r2SCAN+rVV10 on r2SCAN geometries gives cleavage along a (0001) plane doped with Mn at Ru sites in Ru (elemental ruthenium) in P63/mmc (3.95 Mn per nm² or 1 per 4 primitive cells of the plane, neutral cell, cut between atomic planes 2.13 Å apart) (remark: the same calculation in r2SCAN missed its lab check; r2SCAN probably overstates the clean faces' magnetism) a change in relaxed work of separation per Mn atom (bulk-to-surface segregation energy, negative if embrittling) of -0.58 eV and a relaxed (W_sep − W_sep,pure)/W_sep,pure of -5.6 %.